First-principles data

When an O atom (bonded to 2 In and 1 Ga; 2.90 Å from the defect) at interstitial H (charge +1; as a hydroxyl; nearest metals Ga at 2.3 Å, In at 2.6 Å, In at 2.8 Å, In at 3.0 Å and In at 3.0 Å) in In-Ga-O in the amorphous phase (In:Ga at. ratio 3:1) is calculated with DFT-r2SCAN (remark: such values missed their lab check; a learned potential made the glass), the ¹⁷O C_Q is 4.97 MHz and the asymmetry η_Q of the quadrupole coupling tensor is 0.25.
We ran DFT-r2SCAN on the Σ17 (334)[1-10] symmetric tilt grain boundary in rock-salt TiN and found that its nearest-neighbour N–N spacing (minimum) is 2.34 angstrom, its minimum N–Ti separation is 1.99 angstrom and its nearest-neighbour Ti–Ti spacing (minimum) is 2.47 angstrom.
We ran ωB97M(2) with measured sublimation enthalpies and rev-vdW-DF2's formation energy of the solid on the reaction Ir(C2H4)2Cp(g) + AlCl3(g) + 2 H2(g) → IrAl(s) + CpH(g) + 2 C2H4(g) + 3 HCl(g) (remark: the same calculation in ωB97M-V missed its lab check) and found that its enthalpy of reaction at 298 K is 2.16 eV.
When the dissociation step *SiH₂CH₃ → *CH₃ + *SiH₂ on the (110) facet of W is calculated with rev-vdW-DF2 (remark: this method missed its lab check), the forward activation barrier from the adsorbed reactant is 1.05 eV.
When the ligand transfer O* + PCl3 → O-PCl2* + Cl*, which hands Cl to a top Mo atom (originally bonded to 6 O) on bare α-MoO3(010) (1.29 nm² cell) is calculated with HSE06-D3(BJ)//r²SCAN+rVV10 (remark: not checked against measurements; a structure isn't fully relaxed; its electronic state is in doubt; the slab may be too thin), the reaction energy referenced to the separated reactants is -0.76 eV.
When the reaction O-HfCl3* + N2H4 → O-HfCl2(NHNH2)* + HCl (co-reactant's ligand exchange; following O-H* + HfCl4 → O-HfCl3* + HCl; the grafted Hf is bonded to one O and one OH of the surface) on α-cristobalite SiO2(101) with 4.9 single silanols per nm² (1.63 nm² cell) is calculated with transition-state theory on rev-vdW-DF2//r²SCAN+rVV10 (remark: r2SCAN+rVV10 missed its lab check on barriers; the products lie above the transition state; the saddle may be that of another motion), the log₁₀ of the rate of crossing the barrier from the gas, per free site, in s⁻¹, at p = 1 Torr and T = 300 °C is 1.0, the log₁₀ of the rate of crossing the barrier from the gas, per free site, in s⁻¹, at p = 1 Torr and T = 400 °C is 1.1, the common logarithm of the rate constant in s⁻¹ for the adsorbed reactant to cross the barrier at 100 °C is -3.9, the common logarithm of the rate constant in s⁻¹ for the adsorbed reactant to cross the barrier at 200 °C is -0.2, the common logarithm of the rate constant in s⁻¹ for the adsorbed reactant to cross the barrier at 300 °C is 2.2 and the common logarithm of the rate constant in s⁻¹ for the adsorbed reactant to cross the barrier at 400 °C is 4.0.
We ran r²SCAN+rVV10 on r²SCAN geometries on an extra Ga atom in OSG (SiCOH) in which one quarter of the bridges are CH₂ (Fermi level at mid-gap) (remark: not checked against measurements; the glass is a bond-switching model) and found that its ground-state charge state is 1 e.
When the gas-phase reaction MoOF4 + cyclo[NHSiH2NHSiH2] → Mo(cyclo[NSiH2NHSiH2])(OH)F4 (second reactant: a molecular model of a silazane ring of two Si; surface modeled: silicon nitride) is calculated with ωB97M-V//ωB97X-D3(BJ), the Eckart κ(T) for the highest transition state at T = 100 °C is 2.5, the Eckart κ(T) for the highest transition state at T = 200 °C is 1.7, the Eckart κ(T) for the highest transition state at T = 300 °C is 1.4 and the Eckart κ(T) for the highest transition state at T = 400 °C is 1.3.
We ran r²SCAN+rVV10 on the reaction Ru(C6H6)(chd) → C12H13Ru* + H* (by C-H scission; Ru(C6H6)(chd) = (benzene)(1,3-cyclohexadiene)ruthenium) at a full inhibitor layer of aniline (bound by aniline → C6H6N* + ½ H2; 1.9 per nm²) on bare Ru(0001) surface (1.57 nm² cell) (remark: a spectator ligand has slipped on or left its metal; an unconfirmed saddle) and found that its Bader partial charge on the reacting Ru atom in the transition-state structure is 0.08 e, its Bader partial charge on the reacting C atom in the transition-state structure is -0.27 e and its Bader partial charge on the reacting H atom in the transition-state structure is -0.01 e.
When an atom of sulfur in place of silicon at the coherent boundary between the (001) face of C54 TiSi₂ and the O-terminated (0001) face of α-quartz SiO₂ (substituting on the most open Si site, one solute atom per 0.59 nm², matched at 1:1 surface cells, rotated by 0.1°, SiO2 strained by -2.9% and -3.4%, with a the shortest axis and c the longest) is calculated with DFT-r2SCAN (remark: not checked against measurements; an idealized interface, with no sites tried inside the SiO2), the E_seg relative to a substitutional site in bulk TiSi₂ (negative if bound) is -0.85 eV.
When dissociative ionization of gaseous HfOBr into HfBr + O⁺ + 2 e⁻ by electron impact is calculated with PBE0-D3(BJ)//ωB97X-D3(BJ) (remark: not checked against measurements), the 0 K thermochemical threshold energy is 21.42 eV.
When the reaction O-H* + Ru(tmm)(CO)3 → O-Ru(CO)3(tmm·H)* (Ru(tmm)(CO)3 = tricarbonyl(trimethylenemethane)ruthenium) at a full inhibitor layer of aniline (bound by aniline + OH* → C6H6N* + H2O; 3.9 per nm²), less one molecule per cell, on amorphous Ta₂O₅ with 4.7 OH/nm² (1.27 nm² cell, gas at 10 Pa) is calculated with transition-state theory on r²SCAN+rVV10 (remark: not checked against measurements; one patch of a glass that a learned potential made; the product can fall back, so it assumes a further step that takes 1 s; the slab has a lower form; with estimated vibrations), the log₁₀ of the net reaction rate per surface site (s⁻¹) at 150 °C, side reactions ignored is -8.7, the log₁₀ of the net reaction rate per surface site (s⁻¹) at 250 °C, side reactions ignored is -9.3 and the log₁₀ of the net reaction rate per surface site (s⁻¹) at 350 °C, side reactions ignored is -10.1.
We ran r²SCAN-D4//rev-vdW-DF2 on gaseous Sn2Cl4 in the saturated vapor over solid SnCl2 (chain structure, space group Pnma, 4 formula units per primitive cell) (remark: the same calculation in rev-vdW-DF2 missed its lab check on differences between like compounds; melting and decomposition are ignored; the crystal's vibrations may need more k-points) and found that its mole fraction at the temperature giving a vapor pressure of 1 Torr is 0.54.
When a Cl atom (bonded to 3 Pt of the surface; one of 2 alike) of the adsorbed product of the step MoO2Cl* → MoO2* + Cl* (earlier: MoO2Cl2 dissociates at its bond to Cl) on pristine Pt(111) (coverage 0.94 per nm²) is calculated with r²SCAN on r²SCAN+rVV10 geometries (remark: the program warned about the relaxation's electronic state; the product may have lower forms), the net Bader charge of the chlorine atom in the ground state is -0.28 e, the Bader charge on core-ionised Cl, counting the hole's positive charge is 0.05 e and the increase in the adsorbate's Bader electron population with the core hole (an overestimate of the charge transfer) is 0.71.
We ran RPBE on r²SCAN geometries on a lithium atom occupying a titanium lattice site in titanium silicide Ti₅Si₃ (P6₃/mcm, #193) (the lowest of the inequivalent sites, rich limits set by the pure elements or spontaneous vacancies, ignoring other compounds) (remark: not checked against measurements) and found that its solution energy of Li under Ti-rich conditions, relative to bulk Li is 1.41 eV and its solution energy of Li under Si-rich conditions, relative to bulk Li is 0.21 eV.
When the acid–base equilibrium [Mg(NH₃)(H₂O)₅]²⁺ ⇌ H⁺ + [Mg(NH₃)(OH)(H₂O)₄]⁺ in aqueous medium is calculated with ωB97M-V/SMD//B3LYP-D4 with no outer waters and a literature proton hydration energy (remark: this method missed its lab check; the method's mean absolute error on like measurements is 4.1 log units), the negative base-10 logarithm of the acid dissociation constant at 25 °C is 10.3 and the standard reaction Gibbs energy at 25 °C is 59.0 kJ/mol.
When an isolated neutral Ca–V atom pair (lowest electronic state found, relative to the separate atoms) is calculated with scalar-relativistic ωB97M-V (remark: not checked against measurements), the interatomic potential at 0.5 Å is 919.4 eV, the interatomic potential at 0.6 Å is 538.0 eV, the interatomic potential at 0.7 Å is 307.5 eV, the interatomic potential at 0.8 Å is 180.6 eV, the interatomic potential at 0.9 Å is 114.4 eV and the interatomic potential at 1 Å is 75.04 eV.
When an Si atom at an interstitial site inside a suspended 2H-MoS₂ monolayer is calculated with DFT-HSE06, the preferred charge state when the Fermi level lies at the middle of the band gap is 0.00 e, the highest thermodynamically stable charge state is 1 e and the lowest stable charge state is 0.00 e.
When the aqueous [Cu(HO₂)(OH)(H₂O)₃] complex (square pyramidal, doublet, ligand bound by 1 O, protonated at O; ligand, in any protonation state: peroxide) is calculated with ωB97M-V/SMD//B3LYP-D4 with no outer waters, the Cu charge in Knizia's intrinsic atomic orbital scheme is 1.37 e, the partial charge of the coordinated HO₂ group in the intrinsic atomic orbital basis is -0.73 e, the hydroxo ligand charge q(OH) from IAO population analysis is -0.78 e, the mean IAO partial charge on the H₂O ligands is 0.05 e, the charge of the most positive hydrogen atom in the intrinsic atomic orbital basis is 0.435 e and the N_α − N_β on Cu is 0.70.
When a vacancy of O in HfSiO4 (I41/amd) (charge +1, spin 1/2, about Cs symmetry, nucleus: O with 1 Si at 1.61 Å and 2 Hf at 2.22 to 2.23 Å, 1.61 Å from the atom with the most spin) is calculated with r²SCAN on HSE06 geometries (remark: this charge is never the stable one; in a test radical the isotropic part was over 25% off the all-electron value), the isotropic hyperfine interaction with the oxygen-17 nucleus is -56.4 MHz and the ¹⁷O anisotropic hfi parameter (A∥ − a)/2 is -13.8 MHz.
We ran PBE0-D3(BJ)//ωB97X-D3(BJ) on the gas-phase dissociation IrCl3(OH) → IrCl3 + OH (remark: not checked against measurements) and found that its ΔE_diss(0 K) is 2.53 eV.
We ran LAK on r²SCAN geometries on an O vacancy (charge +1; the missing O was bonded to 2 Ga and 2 Zn; nearest metals Ga at 1.7 Å, Ga at 1.9 Å, Zn at 2.5 Å, Zn at 3.3 Å and Zn at 3.7 Å) in amorphous InGaZnO4 of low density (5.24 g/cm³) (remark: not checked against measurements; a learned potential made the glass; this form is never the stable one in HSE06) and found that its RMS field spread σ_B of the whole In, Ga and H EPR hyperfine pattern about its center of gravity is 49.3 mT, its standard deviation of the full EPR spectrum due to In, Ga and H hyperfine splittings excluding the largest-contributing nucleus is 28.3 mT and its spin delocalization (participation ratio, fraction of the ~170-atom cell) is 0.051.
When P on C's site next to a vacancy of Si in 4H-SiC (P63mc) (on the hexagonal site of C and the quasi-cubic site of Si, net spin 1 μB at charge -2 and 0 μB at charge -3, in a metastable form at charge -3) is calculated with DD-r²SCAN (remark: the same atoms are lower as another defect), the mass-weighted displacement ΔQ between charge states -2 and -3 is 1.08 amu^½ Å and the peak atomic displacement for the -2/-3 charge-state pair is 0.13 angstrom.
We ran HSE06 ΔSCF on r²SCAN+rVV10 geometries on a C atom (bonded to 2 H, O and C) of intact adsorbed EtOH on hydroxylated monoclinic HfO2(-111), with 2.3 terminal OH and 2.3 bridging OH per nm² (coverage 0.76 per nm²) (remark: not checked against measurements) and found that its core-level C 1s binding-energy shift (relative to C bonded to 2 H, O and C in gaseous EtOH) is -0.80 eV.